Computed values

When AlF3 on an otherwise clean Cu(111) surface (non-dissociative adsorption, θ = 1.14 nm⁻²) is calculated with vdW-DF2 (remark: the same calculation in r2SCAN+rVV10 missed its lab check; counts from the monomer, though the vapour can be largely dimers), the adsorption energy (negative if bound) is -0.63 eV.
We ran rev-vdW-DF2 on TaF5* on Si-terminated TaSi2(10-12) (remark: this method missed its lab check) and found that its adsorption energy E_ads (negative = bound) is -0.72 eV and its formation energy relative to Ta(s), HF(g) and H2(g) is -6.04 eV.
When H2S on β-Si3N4(0001) (6.0 Cl/nm², 6.0 NH/nm²) (non-dissociative adsorption, θ = 0.67 nm⁻²) is calculated with rev-vdW-DF2//r²SCAN+rVV10 (remark: not checked against measurements), the adsorption energy (negative if bound) is -0.15 eV.
We ran RPBE//rev-vdW-DF2 on SiCl3CH3 on Mo(110) (remark: the same calculation in rev-vdW-DF2 missed its lab check) and found that its adsorption energy E_ads (negative = bound) is 0.35 eV and its formation energy (gas-phase reference states: CH4, SiH4, HCl, H2) is -1.62 eV.
When atomic I adsorbed on hydroxylated α-Al2O3(0001), with 15.3 bridging OH per nm² (coverage of 0.73 × 10¹⁴ cm⁻²) is calculated with HSE06-D3//r²SCAN+rVV10 (remark: not checked against measurements), the adsorption energy (negative if bound) is -0.86 eV and the energy of adsorption from half an isolated I2 molecule is 0.20 eV.
We ran ωB97M-V//r²SCAN+rVV10 on Pt(MeCp)Me3 adsorbed on 4H-SiC(0001), with one OH on each top Si atom (non-dissociative adsorption, θ = 1.02 nm⁻²) (remark: not checked against measurements; an idealized termination) and found that its adsorption energy (negative if bound) is -0.70 eV.
When Al(CH3)Cl2 on Rh(111) is calculated with RPBE//rev-vdW-DF2 (remark: the same calculation in rev-vdW-DF2 missed its lab check), the adsorption energy E_ads (negative = bound) is -0.84 eV and the ΔE_form (ref. Al(s), CH4(g), HCl(g), H2(g)) is -2.26 eV.
We ran RPBE-D3//r²SCAN+rVV10 on CO2 adsorbed on Cl-terminated Ge(100)-(2×1) with one Cl per dimer atom (non-dissociative adsorption, θ = 0.78 nm⁻²) (remark: not checked against measurements) and found that its adsorption energy (negative if bound) is -0.11 eV.
When HexSH adsorbed on hydroxylated monoclinic HfO2(-111), with 2.3 terminal OH and 2.3 bridging OH per nm² (non-dissociative adsorption, θ = 0.76 nm⁻²) is calculated with RPBE-D3//r²SCAN+rVV10 (remark: not checked against measurements), the adsorption energy (negative if bound) is -1.22 eV.
We ran rev-vdW-DF2//r²SCAN+rVV10 on Hf(NEtMe)4 adsorbed on α-quartz SiO2(0001) with 9.7 geminal silanols per nm² (coverage 0.70 per nm², intact) (remark: the same calculation in r2SCAN+rVV10 missed its lab check; at best metastable, as a reacted form is lower in r2SCAN+rVV10) and found that its adsorption energy (negative if bound) is -0.63 eV.
When adsorbed CH3OH on Si-terminated tetragonal WSi2(112) is calculated with r²SCAN+rVV10//rev-vdW-DF2 (remark: the same calculation in rev-vdW-DF2 missed its lab check), the adsorption energy E_ads (negative = bound) is -0.87 eV and the formation energy (gas-phase references: CH4, H2O, H2) is 0.41 eV.
We ran r²SCAN+rVV10 on MeOH adsorbed on hydroxylated wurtzite ZnO(10-10), with 3.0 terminal OH, 3.0 bridging OH and 3.0 H2O per nm² (coverage 0.75 per nm², intact) (remark: not checked against measurements) and found that its adsorption energy (negative if bound) is -0.72 eV.
When imidazole adsorbed on bare β-Mo2N(001) (coverage 0.69 per nm², intact) is calculated with r²SCAN+rVV10 (remark: this method missed its lab check; the surface is metastable, as it has a lower form), the adsorption energy (negative if bound) is -2.27 eV.
We ran rev-vdW-DF2//r²SCAN+rVV10 on NH2 adsorbed on F-terminated Si(100)-(2×1) with one F per dimer atom (non-dissociative adsorption, θ = 0.85 nm⁻²) (remark: not checked against measurements; at best metastable, as a reacted form is lower in r2SCAN+rVV10; a bond of the surface opens) and found that its adsorption energy (negative if bound) is -2.50 eV.
We ran rev-vdW-DF2//r²SCAN+rVV10 on atomic O adsorbed on Si0.5Ge0.5(100)-(2×1), with one H on each dimer atom (coverage of 0.82 × 10¹⁴ cm⁻²) (remark: not checked against measurements; one random arrangement of the alloy; a bond of the surface opens) and found that its adsorption energy (negative if bound) is -6.52 eV and its energy of adsorption from half an isolated O2 molecule is -3.44 eV.
We ran vdW-DF2 on SiH2 over a complete fcc-hollow H adlayer on Ru(0001) (non-dissociative adsorption, θ = 0.99 nm⁻²) (remark: not checked against measurements; a bond of the surface opens) and found that its adsorption energy (negative if bound) is -2.36 eV.